When Fe substituting for Ru in Y5Ru2O12 (space group C2/m) (1 in 4) is calculated with mBEEF (remark: doubtful: it includes the strain energy of another functional's geometry), the substitutional energy is -0.55 eV. We ran DFT (PBEsol) on MoHfO4 (space group #141) and found that its formation energy from the elements is -2.58 eV per atom. We ran DFT (PBEsol) on ordered Hf3.5Ti0.5Ru (space group #1) and found that its formation energy from the elements is -0.27 eV per atom. We ran BEEF-vdW on a (001) surface slab of Al4CoY2Ge2 (about 10 Å thick (on the ordered crystal's own axes), with La for the outermost Y) and found that its work function is 2.77 eV. When CuSbSe (space group #198) is calculated with DFT (PBEsol), the ν (Hill average) is 0.378. When Nb3W2Mo (space group P4mm) is calculated with PET-OMAD-S (machine-learned potential), the polycrystalline shear modulus in the Voigt-Reuss-Hill approximation is 69.60 GPa, the VRH-averaged elastic modulus E is 187.8 GPa, the elastic tensor component C11 is 327.0 GPa, the elastic tensor component C12 is 154.0 GPa, the elastic tensor component C13 is 148.0 GPa and the elastic tensor component C33 is 314.1 GPa. We ran hybrid DFT (HSE06) on an As substitutional on P (As(P)) in H2MnP2O7 (space group #15) (1 in 8) (remark: doubtful: it includes the strain energy of another functional's geometry) and found that its substitutional energy is 3.98 eV. When a neutral vacancy on the Al sublattice (V(Al)) (site 1 of 2) in defect chalcopyrite Al2HgS4 (35-atom cell) is calculated with hybrid DFT (HSE06), the calculated largest energy gap near the Fermi level is 1.530 eV, the calculated gap between the highest occupied and lowest unoccupied levels is 0.275 eV, the cell spin magnetic moment is 1 μ_B and the maximum local spin moment is 0.518 μ_B. We ran MACE-MPA-0 (machine-learned potential) on PtCo2Mo (space group #119) and found that its bulk modulus B is 257 GPa. When La2PdGe2 (space group C2/m) is calculated with hybrid DFT (HSE06), the density of states within about 0.4 eV of the Fermi energy is 0.412 states/eV per atom. When MoVUO6 (space group #8) is calculated with mTASK, the net spin moment is 0.56 μB/atom. We ran SG4 on the (010) surface of Rh2B (space group Pnma) (5.7 Å film) and found that its calculated band gap is 0.00 eV. We ran rVV10 on P substituting for Se (site 1 of 4) in HfSn3Se8 (space group P-1) (1 in 16) (remark: doubtful: the moment doesn't fit the electron count, so bands are partly filled on this k-mesh) and found that its calculated gap between the highest occupied and lowest unoccupied levels is 0.000 eV. We ran DFT (PBEsol) on a Co substitutional on Ru (Co(Ru)) in Ni2RuMgC (space group #123) (1 in 6) and found that its substitutional energy is -0.01 eV. When neutral Nb on the Ta site (Nb(Ta)) (site 1 of 2) in ordered TiTa0.75Nb0.25C2 (space group #2) (32-atom cell) is calculated with DFT (r2SCAN), the average nearest-neighbor outward relaxation at the defect site is 0.011 Å and the greatest distance moved by any host atom is 0.011 Å. We ran DFT (PBEsol) on RhCoRu2Hf8 (space group #139) and found that its average volume per atom is 17.9 Å3/atom. We ran r²SCAN+SOC on a (100)-oriented PtRh2 surface (space group #139) (6.8 Å film) and found that its work function is 4.75 eV. When a (10-10)-oriented GaRhLa surface (space group #189) (18.4 Å film) is calculated with DFT (r2SCAN), the calculated band gap is 0.00 eV. When a neutral vacancy on the Ce sublattice (V(Ce)) in Ga6NiCe (space group #123) (32-atom cell, from the pure elements) is calculated with DFT (PBEsol), the energy of formation is 3.24 eV. When an In substitutional on Sn (In(Sn)) in SnHgAs2 (space group #122) (1 in 8) is calculated with DFT (r2SCAN), the substitutional energy is -0.04 eV. When AgTi2Zr3 (space group #123) is calculated with AM05, the density of states within about 0.4 eV of the Fermi energy is 1.120 states/eV per atom. We ran DFT (r2SCAN) on Mg3Sc4Cu (space group P4/mmm) and found that its unit cell dimension a is 3.267 Å and its c lattice constant is 16.39 Å. We ran DFT (r2SCAN) on an Al substitutional on Hg (Al(Hg)) (next to 4 Te) in Zn5Hg2Se2Te5 (space group #1) (1 in 4) and found that its substitutional energy is 0.15 eV. When a Si substitutional on P (Si(P)) (next to 4 In) in ordered In0.5Ga0.5P (space group #115) (1 in 12) is calculated with DFT (r2SCAN) (remark: doubtful: the cell may not be fully relaxed), the atomic volume change ΔΩ/Ω0 is 1.088 %.